Calculated properties

At the r2SCAN+rVV10 level, zinc-blende-type GaN alloyed with Mg and Sn at cation fractions of 12.5% and 12.5%, respectively (zero pressure, one Ga36Mg6Sn6N48 SQS) (remark: not checked against measurements) shows a relative energy with respect to the wurtzite phase of -1.6 meV per formula unit.

According to r²SCAN, O-site C with added H close to the a-SiO2/a-InGaZnO4 interface (a-InGaZnO4 side of interface 2, d = 6.4 Å) (remark: one site in one model; one charge is only metastable; includes a wider rearrangement of the stack; an unsure charge correction; its depth differs with its charge; the same calculation in HSE06 missed its lab check) has an ε(+7/+6) − E_VBM, a-InGaZnO4 of 3.23 eV and an ε(+5/+4) − E_VBM, a-InGaZnO4 of 3.36 eV.

At the r²SCAN level, a Zn atom (bonded to 5 O; 2.88 Å from the defect) at an O vacancy (charge +2; the missing O was bonded to 4 Zn; nearest metals Zn at 2.5 Å, Zn at 2.6 Å, Zn at 2.6 Å, Zn at 2.9 Å and Zn at 3.0 Å) in amorphous oxide with a metal composition of In:Ga:Zn = 5:1:6 (remark: not checked against measurements; a learned potential made the glass; without the cell's charged background, about 0.2 eV higher per unit of positive charge; with the core hole its sign may differ) shows an initial-state contribution to the Zn 1s binding energy shift from the average over Zn atoms in the defect-free film of 0.13 eV and a Zn 1s BE shift (initial state only, same atom, defective minus pristine) of 0.05 eV.

According to HISS, a vacancy–C defect pair (V_O–C_Al) in α-Al2O3 (total magnetic moment 2 μB for q = -1 and 1 μB for q = -2) (remark: the same atoms are lower as another defect; it has rearranged away from the named sites) has a ΔQ (-1/-2) of 1.55 amu^½ Å and a largest shift in atomic position between the relaxed -1 and -2 charge states of 0.25 Å.